Calculated properties

| Formula | Space group | Case | Functional | Remark | Result |
|---|---|---|---|---|---|
| Nb₄Ta₄CN₃ | P3m1 | substitutional W on the Ta site (W_Ta) (site 2 of 4), 1 in 16 | rev-vdW-DF2 | - | density of states within about 0.4 eV of the Fermi level 0.409 states/eV per atom |
| InAgNb | Cmcm | - | DFT-PBEsol | - | density of states within about 0.4 eV of the Fermi level 0.939 states/eV per atom |
| NiGe | P4/nmm | Pt substituting for Ni, 1 in 16 | DFT-PBEsol | - | density of states within about 0.4 eV of the Fermi level 0.338 states/eV per atom |
| Cu₄ScY₅ | P4/mmm | - | r²SCAN+SOC | - | density of states within about 0.4 eV of the Fermi level 0.887 states/eV per atom |
| CoRhSrSi₂ | I-4m2 | neutral Rh antisite on the Co site (Rh_Co), 25-atom cell | AM05 | - | density of states within about 0.4 eV of the Fermi level 0.441 states/eV per atom |
| Ta7WC4 | Pm | Mo substituting for Ta (site 5 of 7), 1 in 14 | TM | - | density of states within about 0.4 eV of the Fermi level 0.343 states/eV per atom |
| A15 Mo₃Si | - | substitutional Cd on the Mo site (Cd_Mo), 1 in 24 | vdW-DF2 | doubtful: the average over energy may be far from the value at the Fermi level itself, and can even change the other way | density of states within about 0.4 eV of the Fermi level 0.536 states/eV per atom |
| In₂Mg₂Ca₂Ba | R-3m | substitutional Pb on the In site (Pb_In), 1 in 8 | DFT-r2SCAN | - | density of states within about 0.4 eV of the Fermi level 0.444 states/eV per atom |
| Sn₄Ni | P4/nbm | substitutional Al on the Sn site (Al_Sn), 3.12% Al | HISS | doubtful | density of states within about 0.4 eV of the Fermi level 0.336 states/eV per atom |
| Al₃Se₄ | C2/m | - | rev-vdW-DF2 | - | density of states within about 0.4 eV of the Fermi level 0.190 states/eV per atom |
| HfN | P6₃/mmc | substitutional O on the N site (O_N), 1 in 16 | rev-vdW-DF2 | - | density of states within about 0.4 eV of the Fermi level 0.198 states/eV per atom |
| Cu₂YO₄ | I4₁/a | - | optB88-vdW+U | - | density of states within about 0.4 eV of the Fermi level 0.218 states/eV per atom; spin polarisation near the Fermi level 99.78 %; largest spin moment on one atom 0.401 μB |